First-principles data

GFN1-xTB (tight binding) gives rhombohedral InGa$_3$P$_2$As$_2$ [R3m] (+1.12% [0001]/[1$\bar{1}$00] shear strain) an elastic strain energy of 0.250 meV/atom and a τ of 0.303 GPa.
DFT (r2SCAN) gives cubic SrCaAlNbO$_6$ [F$\bar{4}$3m] an atomic volume of 11.5 Å³/atom.
OFR2 gives hexagonal TiGaB [P$\bar{6}$m2] (+1% biaxial strain parallel to (0001), zero out-of-plane strain) a DOS within ~0.2 eV of E$_F$ of 0.167 states/eV per atom, an average v$_F$ of 3.090 10⁵ m/s, an elastic strain energy of 3.208 meV/atom and an average in-plane stress (tensile positive) of 4.683 GPa.
TPSSh gives rhombohedral LaFClI [R3m] (ε$_{biax}$ = +0.75% in the (0001) plane) a calculated bandgap of 4.03 eV.
SevenNet-0 (machine-learned potential) predicts that cubic NbO [Pm$\bar{3}$m] (+3% biaxial strain parallel to (110), zero out-of-plane strain) has an elastic strain energy of 34.48 meV/atom and an average in-plane stress (tensile positive) of 13.50 GPa.
r²SCAN-L predicts that hexagonal Ti$_4$AlC$_2$S [P$\bar{6}$m2] has an atomic volume of 13.2 Å³/atom.
hybrid DFT (HSE06) predicts that tetragonal Zn$_3$S$_2$Te [I$\bar{4}$m2] (ε$_{biax}$ = +1.2% in the (001) plane) has a calculated smallest direct gap of 2.165 eV, an elastic strain energy of 1.453 meV/atom and an average in-plane stress (tensile positive) of 0.973 GPa.
r²SCAN+rVV10 gives WC-type HfS [P-6m2] a formation energy of -1.80 eV/atom.